DFT results

NiAl(110) with 4.3 Cl per nm² on its terrace, etch step *AlCl2 + *Cl → AlCl3(g) (the Al is an adatom, and takes Cl from the terrace), 0.92 nm² cell by r²SCAN+rVV10 => aluminum-chlorine distance in the transition-state geometry, for the bond that forms 3.24 Å, r(Ni-Cl) at the TS, bond broken 3.49 Å, lower limit of the imaginary vibrational frequency at the transition state 90 1/cm
reaction AlHBr⁺(g) → AlH⁺(g) + Br(g) by ωB97M-V//ωB97X-D3(BJ) (remark: not checked against measurements) => 0 K dissociation energy 3.76 eV
bare Co(0001) surface, reaction Mo(NMe2)4 → C8H23MoN4* + H* (by C-H scission; Mo(NMe2)4 = tetrakis(dimethylamido)molybdenum), 0.84 nm² cell by RPBE//r²SCAN+rVV10 (remark: not checked against measurements) => reaction energy with the products still adsorbed and the surface annealed, referenced to the separated reactants 0.49 eV
a free-standing (100) film of 6 cation layers cut from polar orthorhombic (Pca21) ZrO2, polar axis c, at -3% biaxial strain, bare by r²SCAN on r²SCAN+rVV10 geometries (remark: not checked against measurements) => surface energy per unit area (mean of both faces, relative to the equally strained crystal) 1.6 J/m^2, total energy referenced to the zero-strain bulk monoclinic phase (space group P21/c) 535.6 meV per cation, energy of the equally strained parent crystal relative to the unstrained bulk monoclinic (P21/c) phase 139.1 meV per cation, magnitude of the vacuum potential step across the slab 0.00 eV
CN-covered Si-terminated NiSi2(111), 1.15 nm² cell by rev-vdW-DF2 (remark: not checked against measurements; the surface itself rearranges; at best metastable in rev-vdW-DF2; lies above a mixture of thinner and denser layers in rev-vdW-DF2; may be far too high, as forms that rebuild the surface were set aside) => E_f/adsorbate (mean) at 13.0 per nm², gas references CH4, NH3 and H2 3.04 eV, E_f/adsorbate (mean) at 13.9 per nm², gas references CH4, NH3 and H2 3.03 eV
Zr3AlN [Cmcm], r2SCAN structure, axes a < c < b by PBEsol + Boltzmann transport with a constant relaxation time (remark: the same calculation in r2SCAN missed its lab check on Hall coefficients for a constant mean free path; so anisotropic that a polycrystal's value can lie far from the mean) => ordinary Hall coefficient for B ∥ a and ωcτ ≪ 1 at 295 K (RH < 0 for electrons) 7.27 ×10⁻¹⁰ m³/C, normal Hall coefficient at 295 K (low field along b, negative for n-type conduction) 0.597 ×10⁻¹⁰ m³/C, normal Hall coefficient at 295 K in a weak magnetic field parallel to c (negative for n-type conduction) -3.61 ×10⁻¹⁰ m³/C, direction-averaged initial slope dρ_H/dB of the ordinary Hall resistivity at 295 K (negative if electron-like) 1.42 ×10⁻¹⁰ m³/C
alpha-Al2O3 [R-3c], C_O–Cu_i center, charge -1, C1 symmetry, local vibrational mode: the highest of 2 by r²SCAN (remark: its lab check passed, but had no case like this) => ¹²C→¹³C isotope shift of the harmonic frequency for the defect's C atom -33.1 1/cm
diamond (C), point defect Hf_C, neutral, 1e20 defects/cm³ by HSE06 (partly with r²SCAN force constants) + T-matrix and Boltzmann transport (remark: the same calculation in r2SCAN missed its lab check; from a small supercell, whose images affect the defect strongly) => mean inverse phonon lifetime at 4 THz from defect-induced force-constant changes alone 0.42 ns⁻¹, mean inverse phonon lifetime at 6 THz from defect-induced force-constant changes alone 2.2 ns⁻¹, mean inverse phonon lifetime at 8 THz from defect-induced force-constant changes alone 7.7 ns⁻¹, mean inverse phonon lifetime at 12 THz from defect-induced force-constant changes alone 120 ns⁻¹, mean inverse phonon lifetime at 16 THz from defect-induced force-constant changes alone 200 ns⁻¹, mean inverse phonon lifetime at 24 THz from defect-induced force-constant changes alone 140 ns⁻¹
Al(N(CH3)2)2(Me-amd) adsorbed on Al/Sc-terminated Al3Sc(111), Me-amd: N,N'-dimethylacetamidinate by optB88-vdW//rev-vdW-DF2 (remark: the same calculation in rev-vdW-DF2 missed its lab check on binding energies) => harmonic Gibbs free energy of adsorption at 10 Pa and 200 °C -0.22 eV, harmonic Gibbs free energy of adsorption at 10 Pa and 300 °C 0.13 eV, harmonic Gibbs free energy of adsorption at 10 Pa and 400 °C 0.47 eV
Y–O bond cleavage in Y(OH)2(H2O)-OY(OH)2(H2O) (a cluster model of Y2O3) by HF together with H3O⁺ in aqueous solution, 3 further explicit waters, etchant at 1 mol/L, its parts already together, a path on which the metal first binds the new group by PBE0-D3(BJ)/SMD//B3LYP-D4 (remark: this method missed its lab check; rough, as its top isn't a saddle; the metal has fewer neighbors than in many solids, so may react far more easily than its film; the metal may hold too few waters; ωB97M-V's barriers on metals are below measured ones; forms with a further bridge, which can be much lower, were left out) => ΔG‡ at 25 °C (maximum rise in G from the reactants or any prior minimum) 32.1 kJ mol⁻¹, log10 of the reaction rate per bond in 1/s from the Eyring equation at 25 °C with the preassociated etchant complex at 1 M 7.2
Mo_Te–V_Te complex with both defects in the same Te plane of free-standing monolayer 2H-MoTe2 by rev-vdW-DF2 (remark: the same atoms are lower as another defect; such values missed their lab check) => (+1/0) level relative to the valence band maximum 0.14 eV, (+1/0) level's depth below the conduction band minimum 0.97 eV, ε(+1/0) − E_vac -4.94 eV, (0/-1) level relative to the valence band maximum 0.79 eV, (0/-1) level's depth below the conduction band minimum 0.32 eV, ε(0/-1) − E_vac -4.29 eV
YCu2Ge2 [I4/mmm], r2SCAN structure by PBEsol + Boltzmann transport with a constant mean free path (remark: the same calculation in r2SCAN missed its lab check) => ordinary Hall coefficient for B ∥ a and ωcτ ≪ 1 at 295 K (RH < 0 for electrons) 4.14 ×10⁻¹⁰ m³/C, normal Hall coefficient at 295 K in a weak magnetic field parallel to c (negative for n-type conduction) 2.00 ×10⁻¹⁰ m³/C, direction-averaged initial slope dρ_H/dB of the ordinary Hall resistivity at 295 K (negative if electron-like) 3.43 ×10⁻¹⁰ m³/C
B4C [Cm], point defect Cl_C, on the 2a site with 4 B neighbours at a mean 1.56 Å by r²SCAN with HSE06 band edges => no-phonon line energy for hole trapping by the defect in charge state 0 2.20 eV, relaxation energy for hole capture in charge state 0 0.26 eV, mean phonon energy ħω for hole capture at q = 0 76 meV, classical barrier ΔEb for non-radiative hole capture in the 0 charge state 3.58 eV, full width at half maximum of the emission band at 300 K for hole capture at charge 0 0.35 eV
surface reaction Al(CH3CH(CH2)CH3)2(ads) + TaCl5(ads) → Al(CH3CH(CH2)CH3)2Cl(ads) + TaCl4(ads) on Al-terminated Al3Ta(110) by r²SCAN+rVV10//rev-vdW-DF2 (remark: this method puts whole depositions too far uphill; a pose with a barely broken bond is lower; the program warned about an electronic state) => energy of reaction with all species adsorbed separately -1.33 eV
Cu [Fm-3m], Si-S complex formed by replacing two Cu atoms with one Si and one S, 108-site supercell by PBEsol on rescaled r²SCAN geometries (remark: the same calculation in r2SCAN missed its lab check on indium's pairs in Cu and Ag) => Eb of the most stable configuration found (Eb > 0 for attraction) 0.014 eV
amorphous HfO2 with 6.7 F/nm², reaction Hf* + 4 F* + 2 H2(g) → Hf vacancy + HfH2F2(g) + 2 HF(g) at a top Hf atom (originally bonded to 5 F and 1 O), 1.19 nm² cell by HSE06-D3(BJ)//r²SCAN+rVV10 (remark: r2SCAN+rVV10 missed its lab check on which materials etch; one patch of a glass that a learned potential made; the surface is metastable, as it has a lower form) => overall reaction energy, normalized per atom removed 8.08 eV
amorphous Si2N2O surface terminated with 1.7 NH2, 3.4 OH and 3.4 NH groups per nm², reaction N-H* + B2H6 → N-B2H5* + H2, 1.18 nm² cell, gas at 10 Pa by transition-state theory on HSE06-D3(BJ)//r²SCAN+rVV10 (remark: r2SCAN+rVV10 missed its lab check on sticking probabilities; a lower path may exist; its edge-sharing tetrahedra may be unusually reactive; one patch of a glass that a learned potential made; other bonds change too; the slab has a lower form; with estimated vibrations) => log10 of the net turnover frequency in s⁻¹ at 150 °C, neglecting competing reactions -9.9, log10 of the net turnover frequency in s⁻¹ at 250 °C, neglecting competing reactions -7.8, log10 of the net turnover frequency in s⁻¹ at 350 °C, neglecting competing reactions -6.4, log10 of the net turnover frequency in s⁻¹ at 450 °C, neglecting competing reactions -5.3
am-In2O3, O atom (bonded to 4 In; 3.53 Å from the defect) at an O vacancy (charge +2; the missing O was bonded to 4 In; nearest metals In at 1.9 Å, In at 2.3 Å, In at 2.6 Å, In at 2.8 Å and In at 3.0 Å) by HSE06 on r²SCAN geometries (remark: such values missed their lab check; a learned potential made the glass) => ¹⁷O quadrupolar coupling constant C_Q -2.12 MHz
InN [P63mc], slip by 1/3[-12-10] on the (10-10) plane, between atomic planes 1.02 Å apart, between its closer planes by HSE06 on r²SCAN geometries (remark: not checked against measurements) => unstable stacking-fault energy, also relaxed sideways 2154 mJ/m²
H⁺ + Sn + 2e⁻ channel in the electron ionization of gas-phase SnH by CCSD(T)//ωB97X-D3(BJ) (remark: not checked against measurements; an atom's spin-orbit lowering may be too small) => 0 K thermochemical threshold energy 16.12 eV
Si4O5N2 on (001) silicon, O atom (bonded to 2 Si at 1.63 to 1.65 Å with an angle of 121°; 5.3 Å from the defect's centre; 1.9 Å into the Si from the interface) at interstitial H (charge -1; 0.7 Å into the Si from the interface) in a stack by PBEsol ΔSCF on HSE06 geometries (remark: atoms' shifts narrowly missed their lab check; one small model of the interface; includes this model's interface dipole) => ΔBE(O 1s) vs. the interior mean of defect-free amorphous Si4O5N2 -1.57 eV, initial-state (IS) core-level shift ΔEIS of O 1s, with the mean binding energy inside the defect-free amorphous Si4O5N2 taken as zero -0.44 eV, core-hole relaxation contribution to the O 1s chemical shift vs. the defect-free a-Si4O5N2 interior average -1.13 eV
amorphous In-Ga-Zn oxide (In:Ga:Zn = 2:1:1), Zn atom (bonded to 4 O at 1.92 to 2.13 Å), defect-free, quenched sample 6 by HSE06 on r²SCAN geometries (remark: such values missed their lab check; a learned potential made the glass; the sign means little, as η is near 1) => C_Q (e²qQ/h) of ⁶⁷Zn -27.5 MHz
bond scission of adsorbed CH3N that gives CH2N* and H* on ruthenium (10-11) by r²SCAN+rVV10//rev-vdW-DF2 (remark: the same calculation in rev-vdW-DF2 missed its lab check) => Ea from the adsorbed reactant 0.67 eV
gas-phase reaction Mo(NEtMe)6 → Mo(NEtMe)5 + NEtMe by a collision-limit estimate on PBE0-D3(BJ) (remark: not checked against measurements; the functionals disagree widely) => log10(k∞,max/s⁻¹) at 200 °C 9.9, log10(k∞,max/s⁻¹) at 300 °C 12.0
fully oxygen-covered TiN(111), with the O adatoms extending the N sublattice and a third of them carrying H, F atom (in F2N; bonded to N; accepting an H bond from O) of reacted NF3 (split into F2N (on Ti) and F (on Ti)), coverage 1.08 per nm² by PBEsol ΔSCF on r²SCAN+rVV10 geometries (remark: its lab check passed, but had no case like this; an idealized termination; other products may be lower) => F 1s core-electron binding energy (CEBE) from EF on a scale anchored to one measured line 686.41 eV
N substituting for S beside an empty S site in the other S sublayer of an unsupported 2H-MoS2 monolayer by rev-vdW-DF2 (remark: a lower bound, as the guest's own compounds aren't counted; not checked against measurements) => E^f(q = 0) at the Mo-rich limit, N chemical potential set by gaseous N2 1.27 eV, E^f(q = 0) at the S-rich limit, N chemical potential set by gaseous N2 3.94 eV
LaF3(0001), top La atom (originally bonded to 9 F) carrying 3 hfac (the surface has 3 F fewer), 1.33 nm² cell by r²SCAN+rVV10 (remark: a state may be metastable; crowded by its periodic images) => Bader partial charge on the lanthanum atom 2.42 e, combined Bader charge of the ligands -2.49 e, outward atomic displacement of La 0.34 Å, shortest La–surface bond length 2.41 Å, number of unbroken bonds between the La atom and the surface 6
amorphous In-Ga-Zn oxide (In:Ga:Zn = 3:1:2), Zn atom (bonded to 5 O; to 4 O without the defect; 3.56 Å from the defect) at an O vacancy holding two H (charge 0; as two H on metals; the missing O was bonded to 1 In, 1 Ga and 2 Zn; nearest metals Zn at 1.9 Å, Ga at 1.9 Å, Zn at 2.2 Å, In at 2.8 Å and Ga at 3.4 Å) by LAK on r²SCAN geometries (remark: such values missed their lab check; a learned potential made the glass; the sign means little, as η is near 1) => C_Q (e²qQ/h) of ⁶⁷Zn -17.0 MHz
aqueous cleavage of the In-O bond of In(OH)2(H2O)-OZn(OH)(H2O)2 (a cluster model of an oxide of In, Ga, Zn or Sn, such as IGZO or ITO) by HCl, 3 further explicit waters, etchant at 1 mol/L, its parts already together, a path on which the metal first binds the new group by PBE0-D3(BJ)/SMD//B3LYP-D4 (remark: this method missed its lab check; includes the metal's uptake of water; the metal may hold too few waters; forms with a further bridge, which can be much lower, were left out) => relative Gibbs energy of the post-reaction complex (25 °C, separated reactants as zero) -62.8 kJ mol⁻¹
gas-phase DEA pathway from SnF4(AsH3) to F plus a SnF3(AsH3)⁻ ion consisting of weakly bound subunits by PBE0-D3(BJ)//ωB97X-D3(BJ) (remark: not checked against measurements) => 0 K thermochemical threshold energy 0.60 eV
In-Ga-O in the amorphous phase (In:Ga at. ratio 1:5), metal with a share of the trapped electrons at interstitial H (charge -1; with two electrons trapped on metals) by r²SCAN ΔSCF (remark: not checked against measurements; a learned potential made the glass; some sites include a lasting rearrangement of the glass; most sites are probably less stable than at charge +1) => 1σ of the Ga 2p CLS (N = 5 sites with Ga as that atom) 0.15 eV, 1σ of the In 3d CLS (N = 8 sites with In as that atom) 0.17 eV
Hf2Si2O5N2 in non-crystalline form, reaction Si-N + H2O → Si-OH + H-N of one molecule with one Si-N bond, at one 1.69 Å bond picked as typical, with the attacked Si bonded to 3 O and 1 N, and the leaving N to 2 Si and 1 Hf at angles of 121° and 139° to the bond by PBE0-D3(BJ) on r²SCAN+rVV10 geometries (remark: the same calculation in r2SCAN+rVV10 missed its lab check on reaction energies; a learned potential made the glass; other bonds change too; the search is unsure in glasses with a metal; the attacked bond doesn't fully break) => ΔrE relative to the infinitely separated molecule and glass, negative if exoergic 0.36 eV